Simulation summary

Compound & Space group & Case & Functional & Result & measured \\
\hline
Li6Cl4IBr & Cmmm & - & r²SCAN+D3(BJ) & bulk modulus 32 GPa & - \\
LaYAl$_2$O$_6$ & R32 & neutral Al-on-La antisite ($\mathrm{Al_{La}}$), 40-site supercell, all Δμ = 0 relative to the elemental phases & PBEsol & E$_{form}$ 4.58 eV & - \\
YAuO$_2$ & P6$_3$/mmc & (0001) biaxial strain, ε$_∥$ = -1.5% & PBE & calculated max. energy gap near E$_F$ 2.632 eV; calculated energy separation between the highest filled and lowest empty states 2.632 eV & - \\
BN & P-6m2 & atomically thin sheet, 3L & LDA & ionization potential (IP) 6.12 eV & - \\
Cd & Fm-3m & - & r2SCAN & a-axis lattice constant 4.432 Å; density ρ 8.577 g/cc; average nearest-neighbor distance 3.134 Å; mean Cd–neighbor distance (12 nearest neighbors) 3.134 Å & Cd (hcp, P63/mmc): density = 8650 kg/m³ (293 K) \\
Mg3SSeTe & Imm2 & (100) surface, 8.5 Å film & PBEsol & electron affinity (EA) 3.45 eV & - \\
ordered Ga$_{0.6}$Al$_{0.4}$Sb & - & (11-20) slab, approximately 9 Å thick, {110} in cubic notation, with phosphorus replacing the outermost antimony & HSE06@PBE & ionization potential (IP) 5.25 eV & - \\
ordered In$_{0.5}$Al$_{0.5}$N(010) surface & Cm & film thickness 5.0 Å & r2SCAN & γ$_{surf}$ 1.89 J m⁻² & - \\
cubic Laves phase ZrNi$_2$ & - & Ni-site Fe ($\mathrm{Fe_{Ni}}$), 25% Fe doping & LDA & density of states N(E) averaged over approximately E$_F$ ± 0.4 eV 1.153 states/eV per atom; spin polarization near E$_F$ -9.40 %; total spin magnetic moment of the cell 0.452 Bohr magnetons; largest atomic spin magnetic moment 0.438 Bohr magnetons & - \\
MgPtO$_2$ & R-3m & - & MACE-MPA-0 (machine-learned potential) & isotropic shear modulus μ (Hill approximation) 57.88 GPa; Hill-averaged Young's modulus 148.6 GPa; C$_{11}$ 163.5 GPa; C$_{12}$ 72.63 GPa; C$_{13}$ 51.46 GPa; C$_{33}$ 416.8 GPa & - \\
SnO$_2$(0001) surface & P3$_2$21 & film thickness 8.3 Å & PBEsol & γ$_{surf}$ 0.54 J m⁻² & - \\
rock-salt CeS(110) surface & - & film thickness 7.9 Å & PBEsol & γ$_{surf}$ 1.42 J m⁻² & - \\